{"compound": "VPaScO6", "space_group": "C2", "method": "r²SCAN", "nearest neighbours (V–O) [Å]": 1.85, "nearest neighbours (Sc–O) [Å]": 2.07, "nearest neighbours (Pa–O) [Å]": 2.15}
{"compound": "YIr4B4", "space_group": "P42/n", "method": "r²SCAN", "resistivity times mean free path along worst axis [×10⁻¹⁶ Ω m²]": 52.6}
{"compound": "GaNi12Mn3", "space_group": "P4/mmm", "method": "r²SCAN", "plasma frequency [eV]": 4.33, "rms Fermi velocity [×10⁵ m/s]": 4.28, "resistivity times mean free path [×10⁻¹⁶ Ω m²]": 13.2, "lowest plasma frequency [eV]": 3.84, "highest plasma frequency [eV]": 4.56, "resistivity times mean free path along best axis [×10⁻¹⁶ Ω m²]": 11.3}
{"compound": "SnRuIrO6", "space_group": "P42nm", "method": "r²SCAN", "electron density of states mass [m_e]": 6.2, "effective density of conduction states at 300 K [per cm³]": 3.9e+20, "distance to the next conduction band of its spin [eV]": 0.00, "distance to the conduction bottom of the other spin [eV]": 0.06, "hole mass [m_e]": 2.2, "hole density of states mass [m_e]": 3.7}
{"compound": "CoCsSbCl6", "space_group": "P312", "method": "r2SCAN+U+rVV10", "magnetisation [T]": 0.12}
{"compound": "Au2BaSiTe4", "space_group": "I-42m", "method": "r2SCAN+rVV10", "nearest neighbours (Si–Te) [Å]": 2.52, "nearest neighbours (Au–Te) [Å]": 2.82, "nearest neighbours (Ba–Te) [Å]": 3.52}
{"compound": "Rh2ScGe", "space_group": "P4/mmm", "method": "r²SCAN", "electrons per atom (filled shells, Ge 4p)": 2.8, "band centre from the Fermi level (filled shells, Ge 4p) [eV]": -4.44}
{"compound": "ZrFeSr2O6", "space_group": "Fm-3m", "method": "r2SCAN+U", "volume [Å³/atom]": 12.7}
{"compound": "Sn3Li4S8", "space_group": "R-3m", "system": "tin-119 Mössbauer spectra", "method": "r²SCAN", "isomer shift against CaSnO3 or SnO2 (Sn) [mm/s]": 1.05, "quadrupole splitting (Sn) [mm/s]": -0.51, "field gradient Vzz (Sn) [×10²¹ V/m²]": 6.17, "field gradient's asymmetry (Sn)": 0.02}
{"compound": "Ti2BaO5", "space_group": "Pnma", "method": "r²SCAN", "bulk modulus [GPa]": 108}
{"compound": "Zn3Ir2Ni", "space_group": "Cmmm", "method": "r²SCAN", "permittivity at 633 nm (ε1)": -1.9, "permittivity at 633 nm (ε2)": 18}
{"compound": "In2TlNaCl4", "space_group": "P2/m", "method": "r2SCAN+rVV10", "distance to the next valence band [eV]": 1.92}